Computed values

| Formula | Space group | Case | Theory | Atomic volume [Å³/atom] |
|---|---|---|---|---|
| BeZrP | P6_3/mmc, hexagonal | nonmagnetic calculation | r²SCAN | 13.7 |
| CoLi2Si3 | R-3m, rhombohedral | - | r²SCAN | 13.1 |
| LiNaGeS3 | Cc, monoclinic | - | r2SCAN+rVV10 | 22.3 |
| AlInCs2H6 | C2/m, monoclinic | - | r²SCAN | 22.4 |